Q: What does PBEsol ΔSCF on r2SCAN+rVV10 geometries give for a C atom (in C4H10AlO; bonded to H, O and 2 C) of reacted AlMe2(OiPr) (split into C4H10AlClO (with Cl from the slab, with no bond to the surface) and CH3 (on Si)) on Si(111) slab with every first-layer Si singly terminated by Cl (surface coverage 0.87 nm⁻²) (remark: not checked against measurements; other products may be lower)?
A: The C 1s CLS (zero at C attached to H, O and 2 C in gas-phase Me2AlOiPr) is -0.75 eV.

Task: estimate the transition-state theory on rev-vdW-DF2//r2SCAN+rVV10 result for the reaction O-H* + O-Al(NMe2)2* → (O)2Al(NMe2)* + HNMe2 (later ligand exchange; following O-H* + Al(NMe2)3 → O-Al(NMe2)2* + HNMe2; the grafted Al is bonded to one O and one OH of the surface) on SiO2 (amorphous, OH coverage 4.1 nm⁻²) (1.45 nm² supercell) (remark: r2SCAN+rVV10 missed its lab check on barriers; may be largely strain; one patch of a glass that a learned potential made; the products lie above the transition state).
Answer: log₁₀(kf / s⁻¹) from the initial state, T = 100 °C 11.6, log₁₀(kf / s⁻¹) from the initial state, T = 200 °C 11.9 and log₁₀(kf / s⁻¹) from the initial state, T = 300 °C 12.1

Q: What does RPBE ΔSCF on r2SCAN+rVV10 geometries give for an O atom (in C10H9Co2O4; bonded to C; O-C 1.14 Å; one of 2 alike) of reacted dicobalt hexacarbonyl tert-butylacetylene (split into C10H9Co2O4 (on Ir), 2 × CO (on Ir) and H (on Ir)) on bare Ir(111) (coverage 0.63 per nm²) (remark: its lab check passed, but had no case like this; other products may be lower; a charge-transfer final state, so the main line may lie higher)?
A: The O 1s binding energy (referenced to the Fermi level, calibrated to one measured line) is 532.23 eV.

Q: What does LC-ωPBE-D3(BJ)/SMD//B3LYP-D4 give for the aqueous cleavage of the Si-N bond of Si(OH)3-NHSi(CH3)3 (a cluster model of SiCN) by water (helped by H3PO4) (3 further explicit waters, etchant at 1 mol/L, associative path) (remark: this method missed its lab check; ωB97M-V's Si-N barriers are far below those from measured etch rates)?
A: The Gibbs energy of activation at 25 °C taken as the largest increase from the reactants or any preceding minimum is 41.9 kJ/mol and the log10 of the Eyring rate constant per bond (s⁻¹) at 25 °C and 1 M etchant is 5.5.

Q: What does r2SCAN give for an In atom (bonded to 5 O; to 6 O without the defect; 2.76 Å from the defect) at an O vacancy holding one H (charge +1; as H on metal; the missing O was bonded to 4 In; nearest metals In at 2.1 Å, In at 2.2 Å, In at 2.3 Å, In at 2.8 Å and In at 3.8 Å) in a-InGaZnO (In:Ga:Zn = 4:1:1) (remark: not checked against measurements; a learned potential made the glass; without the cell's charged background, about 0.2 eV higher per unit of positive charge; with the core hole its sign may differ)?
A: The In 1s BE shift (initial state only) vs. mean In BE of the defect-free film is -0.06 eV and the initial-state contribution to the In 1s binding energy shift, referenced to the same atom with no defect present is 0.26 eV.

Task: estimate the rev-vdW-DF2 result for C diffusion along the coincidence interface of Rh(111) with two sheets of graphene (matched at 13:16 surface cells, rotated by 13.9°, graphene strained by -1.6% and -1.6%) (remark: the same calculation in r2SCAN missed its lab check; an idealized interface).
Answer: segregation energy from the Rh lattice interior, most stable bulk site as reference (negative = stable segregation) -0.41 eV

Q: What does harmonic transition-state theory on rev-vdW-DF2 give for the reaction Ni(CH2CHCH2)(Cp)* → Ni(Cp)* + CH2CHCH2* on Ni/Si-terminated NiSi(111) precovered with 2.6 Si per nm² (surface cell area 1.16 nm²) (remark: this method missed its lab check on clean surfaces' barriers; may be too fast, as any rise to the separated fragments isn't counted)?
A: The log10 of the forward rate constant in s⁻¹ at 200 °C is 7.7, the log10 of the forward rate constant in s⁻¹ at 300 °C is 8.7 and the log10 of the forward rate constant in s⁻¹ at 400 °C is 9.4.

Task: estimate the r2SCAN+rVV10//rev-vdW-DF2 result for H2 adsorbed on Ru(10-15) precovered with 2.4 acac per nm² (1.69 nm² cell, acac: acetylacetonate) (remark: the same calculation in rev-vdW-DF2 missed its lab check on clean surfaces; it may split as it lands; the clean surface's cell may differ in width).
Answer: ΔE_ads relative to the clean surface (positive = weaker adsorption) 0.03 eV

Q: What does RPBE ΔSCF on r2SCAN+rVV10 geometries give for an O atom (in Cl2MoO; bonded to Mo, and to Rh of the surface) of reacted MoOCl4 (split into Cl2MoO (on Rh) and 2 × Cl (on Rh)) on Rh(111) (clean surface) (surface coverage 1.01 nm⁻²) (remark: not checked against measurements; other products may be lower)?
A: The BE(O 1s) + Φ(adsorbate-free surface) − BE(O 1s, O bonded to Mo in MoOCl4 gas) is -3.67 eV.

Q: What does rev-vdW-DF2 give for the band of the O-H stretch of hydrogen-bonded OH bonded to two Hf (the higher in wavenumber of 2 such; one mode per cell) at the reacting site after the step O-HfCl3* + H2O → O-HfCl2(OH)* + HCl (earlier: HfCl4 binds at O-H and loses Cl as HCl) on a-HfO2 terminated by OH at an areal density of 6.7 nm⁻² (cell area 1.2 nm²) (remark: not checked against measurements; one small patch, and a learned potential made the glass; the product may have lower forms)?
A: The IR band intensity per simulation cell (electric field along the surface normal) is 28 km/mol.

Q: What does r2SCAN-D4//ωB97X-D3(BJ) give for the pre-reaction complex of the gas-phase protolysis NbH3F2 + H2 → NbH4F + HF (2S+1 = 1) (remark: not checked against measurements)?
A: The H(298 K) − ΣH(free reactants, 298 K) is -5.2 kJ/mol.

Q: What does r2SCAN ΔSCF on HSE06 geometries give for an Al atom (bonded to 5 O at 1.74 to 1.90 Å; 2.5 Å from the defect's centre; 4.8 Å into the amorphous Al2O3 from the interface) at an O vacancy (charge +2; 3.7 Å into the amorphous Al2O3 from the interface) in a stack of amorphous SiO2 capped with amorphous Al2O3 (remark: atoms' shifts narrowly missed their lab check; one small model of the interface; includes a wider rearrangement of the stack; the frozen core made Al's shifts 12% off in test molecules)?
A: The Al 2p BE shift vs. the same atom without the defect is 1.78 eV.